DFT results

Task: estimate the rev-vdW-DF2 result for the reaction Al(CH3CH(CH2)CH3)2(dmap)* → Al(CH3CH(CH2)CH3)2* + dmap* on Al/Cu-terminated η2-CuAl(001) (axes b < c < a) (dmap: 1-dimethylamino-2-propoxide) (remark: the barrier may be far too high, as the path may not begin at the reactant's lowest pose).
Answer: Al-O distance in the transition state (breaking bond) 3.81 Å, magnitude of the transition state's imaginary frequency (rigid slab) 36 cm-1, net Bader charge on the adsorbate in the transition state -0.53 e and zero-point correction to the forward barrier -0.11 eV